Relaxed structures from a DFT study of interstitial H near the interface of Al2O3 on 4H-SiC(0001)

They can include metastable forms and reference structures, such as a clean host or a free molecule. Learned potentials proposed many of the starting structures, and made any amorphous part.

A periodic cell (Al100C150H9O162Si150, charge -1), relaxed in HSE06:
571
Lattice="10.6706 11.0892 0 -11.5242 11.0892 0 0.2194 0.2714 24.2736" pbc="T T T"
C -3.353 11.882 0.147
C 7.732 11.878 0.123
C -0.769 3.094 0.206
C -3.786 3.75 0.214
C 4.274 4.448 0.162
C -4.618 6.662 0.234
C 0.429 8.199 0.217
C -5.521 9.628 0.188
C 5.572 9.642 0.234
C -4.22 14.828 0.219
C 3.856 15.546 0.206
C -5.075 17.76 0.177
C -0.014 19.304 0.201
C 0.039 0.086 0.284
C -7.681 7.522 0.295
C 3.441 7.574 0.335
C -2.419 8.925 0.26
C -8.522 10.481 0.272
C 2.6 10.531 0.33
C -0.414 11.23 0.286
C -6.357 12.609 0.32
C -1.211 14.186 0.259
C -2.878 19.997 0.264
C 2.213 2.342 0.35
C 1.294 5.255 0.364
C -1.644 5.985 0.429
C 4.742 12.625 0.354
C 1.787 13.455 0.392
C 0.847 16.338 0.377
C -2.082 17.075 0.429
Si -2.491 2.52 0.779
Si -6.363 6.204 0.787
Si 4.726 6.206 0.76
Si -4.207 8.409 0.797
Si 6.867 8.409 0.796
Si 0.857 9.929 0.83
Si -5.044 11.359 0.805
Si 6.046 11.358 0.828
Si -2.927 13.608 0.808
Si -5.927 14.364 0.84
Si 0.455 1.843 0.861
Si -3.37 5.452 0.907
Si 1.702 7.033 0.864
Si -7.186 9.216 0.91
Si -10.238 9.9 0.882
Si -2.107 10.692 0.895
Si 8.982 10.677 0.857
Si 0.027 12.95 0.905
Si 5.181 14.372 0.864
Si -3.817 16.548 0.874
Si 1.257 18.116 0.87
Si 2.632 4.062 0.982
Si -0.389 4.749 1.046
Si -1.187 7.704 0.994
Si 3.913 9.253 0.968
Si -8.042 12.166 0.978
Si 3.058 12.197 1.031
Si 2.201 15.167 1.017
Si -1.631 18.794 0.989
Si -0.836 15.842 1.069
C -2.5 2.526 2.719
C -6.367 6.236 2.721
C 4.725 6.235 2.704
C -4.197 8.444 2.72
C 6.893 8.438 2.722
C -5.066 11.39 2.731
C 6.036 11.399 2.747
C -2.933 13.615 2.738
C -5.932 14.365 2.749
C 0.485 1.805 2.764
C 2.611 4.031 2.836
C -3.369 5.477 2.793
C 1.752 6.982 2.773
C -1.222 7.713 2.848
C -7.215 9.212 2.785
C 3.885 9.235 2.831
C -10.192 9.928 2.776
C 0.899 9.948 2.751
C -2.09 10.671 2.784
C 9.011 10.669 2.757
C -8.061 12.152 2.824
C 0.06 12.91 2.798
C 5.174 14.372 2.768
C -3.808 16.569 2.774
C 1.312 18.066 2.78
C -1.654 18.801 2.847
C -0.382 4.748 2.879
C 3.042 12.175 2.867
C 2.183 15.132 2.864
C -0.816 15.843 2.898
Si -1.234 1.305 3.385
Si 0.906 3.514 3.448
Si -2.103 4.239 3.426
Si -5.083 5.007 3.397
Si 3.04 5.766 3.409
Si -2.942 7.21 3.408
Si -5.917 7.957 3.363
Si 5.174 7.958 3.368
Si -8.919 8.698 3.413
Si 2.175 8.712 3.409
Si -0.802 9.45 3.416
Si -3.793 10.167 3.387
Si 7.306 10.164 3.381
Si -6.762 10.918 3.413
Si 4.34 10.933 3.443
Si -9.776 11.651 3.41
Si 1.321 11.66 3.425
Si -1.661 12.4 3.403
Si -4.642 13.122 3.365
Si 6.464 13.127 3.372
Si -7.621 13.884 3.427
Si -2.542 15.333 3.429
Si -5.517 16.093 3.381
Si 2.612 16.863 3.424
Si -3.377 18.296 3.405
Si -1.234 20.534 3.417
Si 0.06 6.486 3.454
Si 3.481 13.899 3.455
Si 0.476 14.614 3.473
Si -0.377 17.577 3.467
C -1.232 1.304 5.29
C 0.908 3.511 5.326
C -2.094 4.249 5.314
C -5.08 5.005 5.294
C 3.039 5.746 5.303
C 0.055 6.475 5.331
C -2.943 7.215 5.3
C -5.925 7.955 5.274
C 5.171 7.952 5.277
C -8.914 8.692 5.307
C 2.178 8.696 5.305
C -0.8 9.443 5.306
C -3.794 10.166 5.285
C 7.304 10.165 5.283
C -6.777 10.911 5.3
C 4.324 10.92 5.322
C -9.771 11.647 5.301
C 1.327 11.65 5.314
C -1.659 12.396 5.302
C -4.648 13.123 5.274
C 6.453 13.127 5.281
C -7.628 13.871 5.312
C 3.471 13.881 5.335
C 0.48 14.607 5.347
C -2.526 15.34 5.318
C -5.51 16.09 5.283
C 2.612 16.841 5.317
C -0.375 17.568 5.342
C -3.372 18.302 5.3
C -1.231 20.531 5.306
Si 0.475 1.785 5.929
Si 2.616 4.016 5.93
Si -0.38 4.745 5.936
Si -3.371 5.491 5.922
Si -6.35 6.238 5.927
Si 4.745 6.234 5.92
Si 1.76 6.97 5.939
Si -1.233 7.714 5.922
Si -4.223 8.446 5.918
Si 6.872 8.445 5.917
Si -7.203 9.184 5.921
Si 3.892 9.186 5.921
Si 0.904 9.924 5.934
Si -2.089 10.668 5.917
Si 9.007 10.668 5.916
Si -5.07 11.398 5.912
Si 6.032 11.401 5.919
Si -8.061 12.141 5.919
Si 3.037 12.147 5.934
Si 0.049 12.878 5.941
Si -2.951 13.617 5.925
Si 8.151 13.616 5.924
Si -5.917 14.364 5.913
Si 5.184 14.368 5.926
Si 2.188 15.112 5.948
Si -0.812 15.838 5.947
Si -3.803 16.58 5.922
Si -1.665 18.803 5.928
Si 0.477 21.011 5.928
Si 1.331 18.061 5.95
C 0.48 1.78 7.814
C 2.615 4.007 7.816
C -0.38 4.74 7.818
C -3.362 5.492 7.804
C 4.746 6.229 7.809
C 1.759 6.955 7.824
C -1.233 7.711 7.799
C -4.226 8.442 7.804
C 6.869 8.444 7.805
C -7.208 9.181 7.816
C 3.888 9.182 7.817
C 0.909 9.911 7.816
C -2.09 10.664 7.802
C 9.006 10.666 7.803
C -5.078 11.392 7.796
C 6.02 11.394 7.803
C -8.061 12.138 7.802
C 3.036 12.142 7.816
C 0.054 12.872 7.824
C -2.953 13.613 7.814
C 8.145 13.613 7.813
C -5.913 14.364 7.801
C 5.185 14.366 7.813
C 2.187 15.101 7.833
C -0.81 15.832 7.829
C -3.792 16.582 7.805
C 4.32 17.32 7.816
C 1.33 18.046 7.834
C -1.663 18.802 7.806
C 0.481 20.999 7.813
Si -0.814 3.006 8.429
Si -1.657 5.991 8.437
Si 3.464 7.456 8.449
Si 0.473 8.184 8.444
Si -2.52 8.936 8.433
Si 8.573 8.937 8.436
Si -8.489 10.418 8.447
Si -0.374 11.137 8.434
Si -3.383 11.883 8.435
Si 7.714 11.885 8.438
Si -6.348 12.634 8.415
Si 4.749 12.636 8.426
Si -9.333 13.369 8.438
Si -1.242 14.097 8.434
Si -7.197 15.59 8.432
Si 3.9 15.593 8.445
Si -2.089 17.082 8.446
Si -5.069 17.806 8.449
Si -0.802 22.226 8.433
Si 1.328 5.228 8.453
Si -4.639 6.716 8.451
Si -5.5 9.669 8.454
Si 5.595 9.67 8.457
Si 2.609 10.419 8.452
Si 1.765 13.373 8.452
Si -4.212 14.872 8.453
Si 6.886 14.872 8.456
Si 0.898 16.32 8.467
Si 3.037 18.546 8.455
Si 0.043 19.274 8.453
C -0.828 2.985 10.305
C -1.642 6.001 10.308
C -4.635 6.708 10.332
C 3.453 7.447 10.344
C 0.48 8.166 10.334
C -2.524 8.938 10.309
C 8.567 8.939 10.313
C -8.49 10.426 10.35
C -0.368 11.118 10.316
C -3.402 11.871 10.33
C 7.69 11.874 10.332
C -6.348 12.642 10.286
C 4.747 12.645 10.297
C -9.326 13.369 10.345
C -1.253 14.077 10.311
C -7.194 15.578 10.326
C 3.9 15.582 10.34
C -2.073 17.093 10.318
C -5.066 17.798 10.329
C 0.049 19.258 10.346
C -0.798 22.207 10.317
C 1.325 5.203 10.359
C -5.508 9.661 10.358
C 5.584 9.661 10.362
C 2.607 10.426 10.356
C 1.771 13.373 10.36
C -4.2 14.888 10.368
C 6.894 14.889 10.371
C 0.894 16.297 10.375
C 3.026 18.538 10.351
Si 0.473 1.764 10.893
Si 2.628 4.001 10.932
Si -0.415 4.721 10.934
Si 4.76 6.223 10.934
Si -1.241 7.721 10.948
Si -7.216 9.173 10.949
Si -2.096 10.652 10.9
Si 8.995 10.655 10.901
Si -8.036 12.153 10.944
Si 0.046 12.852 10.897
Si -2.965 13.591 10.893
Si 8.128 13.593 10.893
Si -5.9 14.354 10.911
Si 5.194 14.357 10.923
Si 2.197 15.095 10.95
Si -0.848 15.813 10.947
Si 4.335 17.316 10.943
Si -3.316 5.546 11.025
Si 1.748 6.922 10.952
Si -4.222 8.424 10.99
Si 6.868 8.423 10.994
Si 3.877 9.168 10.95
Si 0.907 9.879 10.952
Si -5.117 11.389 10.968
Si 5.976 11.389 10.975
Si 3.06 12.154 10.956
Si -3.75 16.638 11.029
Si 1.321 18.017 10.965
Si -1.675 18.814 10.96
Si 0.48 20.972 10.957
H 0.502 1.722 12.368
H 4.731 6.193 12.424
H 0.071 12.804 12.371
H 4.31 17.291 12.432
O -0.545 4.631 12.514
O -2.011 10.712 12.534
O 9.06 10.718 12.535
O -0.983 15.721 12.528
O 2.794 3.996 12.61
O -3.119 5.714 12.649
O 1.817 6.873 12.606
O -1.348 7.881 12.6
O -4.182 8.289 12.587
O 6.897 8.29 12.591
O -7.312 9.269 12.594
O 3.766 9.259 12.6
O 0.893 9.669 12.596
O -5.331 11.461 12.604
O 5.755 11.453 12.609
O -7.888 12.238 12.622
O 3.205 12.236 12.634
O -3.07 13.51 12.554
O 8.01 13.521 12.556
O -5.902 14.259 12.582
O 5.181 14.268 12.596
O 2.356 15.096 12.632
O 1.394 17.968 12.624
O -1.795 18.98 12.613
O 0.47 20.773 12.6
O -3.57 16.816 12.65
Al -2.992 7.404 13.541
Al -6.842 10.826 13.473
Al 4.25 10.824 13.478
Al -7.479 13.956 13.527
Al 3.6 13.97 13.556
Al -3.449 18.484 13.556
Al -1.741 4.037 13.654
Al 2.015 8.444 13.661
Al -0.928 9.392 13.685
Al -4.612 13.381 13.72
Al 6.467 13.407 13.739
Al -2.153 15.101 13.68
Al 1.56 19.544 13.677
Al -1.409 20.489 13.698
Al -1.946 12.074 13.762
Al 9.123 12.093 13.757
Al 2.564 5.345 13.93
Al 2.117 16.456 13.955
O -0.774 2.566 14.139
O -1.177 13.637 14.149
O -0.622 11.058 14.43
O 10.434 11.066 14.428
O -3.367 3.734 14.573
O -2.393 8.862 14.609
O -8.386 10.07 14.593
O 2.73 10.079 14.609
O -3.557 12.06 14.591
O 7.52 12.089 14.602
O -6.39 12.971 14.614
O 4.695 13.002 14.64
O -3.784 14.802 14.565
O -2.867 19.953 14.624
O 3.948 4.317 14.71
O 2.883 7.007 14.686
O 3.49 15.431 14.745
O 2.426 18.115 14.728
O 0.492 8.737 14.768
O 0.028 19.845 14.768
O 1.268 4.463 14.929
Al -10.041 10.946 14.864
Al 1.091 10.961 14.885
O -9.532 12.658 14.89
O 1.601 12.678 14.902
O -1.336 5.169 15.036
O 0.833 15.572 14.969
Al 0.698 2.711 15.071
O -5.955 10.426 15.127
O 5.142 10.466 15.138
Al 0.294 13.814 15.082
O -1.761 16.221 15.07
O -3.464 6.778 15.221
O -3.889 17.846 15.242
Al -3.136 5.098 15.701
Al -3.573 16.157 15.725
Al -4.407 11.122 15.765
Al 6.682 11.159 15.79
Al 0.146 5.421 15.934
Al -0.299 16.509 15.993
Al -7.286 9.551 16.051
Al 3.843 9.552 16.058
Al -2.938 8.327 16.215
Al -6.775 12.388 16.23
Al -3.401 19.419 16.238
Al 4.295 12.398 16.25
Al 2.879 7.082 16.442
Al -7.055 15.382 16.393
Al 3.984 15.412 16.437
Al 2.383 18.193 16.488
O -0.16 2.297 16.646
O 0.992 6.817 16.564
Al 0.375 8.539 16.598
O -10.536 10.588 16.62
O 0.613 10.59 16.633
O 0.511 17.934 16.6
Al -0.083 19.662 16.606
O 4.579 7.946 16.7
O -0.53 13.413 16.661
O -5.277 15.367 16.737
O -6.587 7.944 16.811
O -8.806 8.819 16.843
O 5.765 15.408 16.759
O 2.343 8.788 16.863
O -3.74 9.944 16.874
O 7.354 9.987 16.902
O -5.116 12.402 16.878
O 5.955 12.437 16.898
O -7.627 11.051 17.014
O -1.387 8.385 17.139
O 3.492 11.031 17.069
O -7.478 13.777 17.12
O 3.271 5.436 17.194
O 3.583 13.786 17.15
O -1.841 19.522 17.156
O -2.239 4.988 17.307
O -2.661 16.089 17.335
O 2.792 16.564 17.277
Al 0.233 0.857 17.566
O 0.339 4.608 17.556
Al -0.17 11.951 17.573
O -0.093 15.745 17.649
Al -1.072 3.496 17.748
O -3.822 7.375 17.691
Al -4.644 13.953 17.699
Al 6.415 14.001 17.694
O -4.268 18.499 17.718
Al -9.181 10.37 17.843
Al -1.477 14.585 17.778
Al 1.932 10.34 17.885
O -2.965 13.619 18.085
O 8.09 13.649 18.088
Al -5.477 7.728 18.186
Al 5.552 7.707 18.186
Al 1.894 5.005 18.309
Al -2.484 6.399 18.351
O -9.68 12.09 18.365
O 1.433 12.063 18.42
Al 1.432 16.193 18.444
Al -2.946 17.495 18.381
O -1.429 11.13 18.498
O 0.615 8.918 18.587
O 9.658 11.191 18.572
Al -8.248 13.101 18.568
Al 2.818 13.141 18.61
O 0.129 20.097 18.642
Al -3.976 10.247 18.66
Al 7.087 10.268 18.685
O -5.562 9.423 18.87
O 5.513 9.439 18.868
Al -1.178 8.971 19.006
Al -1.659 20.1 18.994
H 3.66 7.645 19.103
O 2.361 3.45 19.161
O 1.916 14.578 19.224
O -0.496 2.613 19.282
O -8.394 9.92 19.327
O -0.871 13.638 19.251
O -1.279 7.138 19.383
O 2.71 9.798 19.384
Al -2.324 12.434 19.412
Al 8.706 12.503 19.417
O -5.335 14.454 19.351
O 5.722 14.518 19.355
O -1.769 18.284 19.426
O 1.688 6.259 19.521
O 5.384 6.323 19.455
O -5.758 6.428 19.519
Al 1.994 8.093 19.469
O -4.15 11.828 19.534
O -6.917 12.209 19.481
O 4.138 12.23 19.535
O -2.932 9.216 19.577
O 8.164 9.291 19.625
O 6.904 11.865 19.557
Al -6.791 10.406 19.669
Al 4.281 10.429 19.661
O 1.25 17.478 19.693
O -2.993 5.467 19.772
O -3.41 16.525 19.792
Al 1.334 19.478 19.854
Al -4.647 5.084 19.958
Al -5.065 16.103 19.971
Al 0.99 2.856 20.154
Al 0.566 13.873 20.192
Al -5.546 13.045 20.453
Al 5.497 13.121 20.458
O -7.757 8.087 20.65
Al 4.183 6.917 20.762
Al -1.659 6.268 20.917
O -0.916 9.517 20.886
Al -2.154 17.362 20.951
O -1.364 20.726 20.997
Al -6.675 6.874 21.068
O -1.814 12.054 21.136
O -10.034 12.454 21.063
O 1.175 12.454 21.106
O 0.715 4.236 21.189
O 2.57 7.806 21.193
O 9.126 12.151 21.213
O 0.242 15.249 21.225
Al 1.572 5.954 21.395
Al -2.602 9.149 21.376
Al 8.416 9.159 21.436
O 4.328 10.118 21.391
O -6.593 10.283 21.434
Al 1.052 16.89 21.444
O 3.447 5.413 21.502
Al 10.695 11.312 21.496
O 0.923 20.194 21.523
Al -0.161 11.125 21.577
O -7.069 13.598 21.606
O 4.037 13.684 21.624
O 2.99 16.557 21.625
O -0.054 6.898 21.692
O -2.813 7.366 21.72
O 5.502 7.743 21.726
O -0.542 17.937 21.73
O -3.366 18.455 21.697
O -4.659 5.119 21.796
O -4.228 13.357 21.779
O 6.778 13.404 21.792
O -5.097 16.115 21.796
O -5.372 7.854 21.86
O -1.829 4.699 22.016
O 1.1 9.814 21.996
O -3.82 10.325 21.975
O 7.092 10.265 21.993
O -2.277 15.767 22.04
Al -8.087 9.318 22.058
Al -8.533 12.532 22.123
Al 2.783 9.434 22.152
Al 2.627 12.601 22.165
Al 7.746 11.937 22.385
Al -3.113 11.968 22.388
Al -3.418 3.936 22.518
Al -0.06 8.532 22.535
Al -5.344 9.584 22.496
Al -3.85 14.987 22.527
Al -4.806 17.815 22.49
Al -0.484 19.635 22.506
Al -4.214 6.765 22.578
Al 5.504 9.432 22.566
Al -7.539 15.161 22.569
Al 3.55 15.186 22.647
Al -0.207 4.267 22.724
Al -0.692 15.292 22.767
O -8.338 10.964 23.044
O -1.742 9.158 23.131
O 2.922 11.127 23.144
O -11.162 11.373 23.146
O -2.233 20.208 23.134
O 2.627 2.826 23.17
O 1.25 5.33 23.218
O -7.562 8.065 23.159
O -0.431 11.727 23.182
O 2.212 13.961 23.216
O 0.777 16.373 23.241
O 3.732 8.479 23.297
H -6.158 12.871 23.5
H 4.927 12.886 23.536
H -1.382 6.305 23.614
H -1.793 17.391 23.616
